Calculated properties

Task: estimate the HSE06 on r2SCAN geometries result for an O atom (bonded to 1 In and 2 Ga; 3.02 Å from the defect) at an O vacancy (charge 0; the missing O was bonded to 2 In and 1 Ga; nearest metals In at 1.9 Å, In at 1.9 Å, Ga at 3.0 Å, In at 3.1 Å and Ga at 3.5 Å) in amorphous InGaZnO4 (remark: such values missed their lab check; a learned potential made the glass).
Answer: ¹⁷O quadrupole coupling constant (C_Q) 5.81 MHz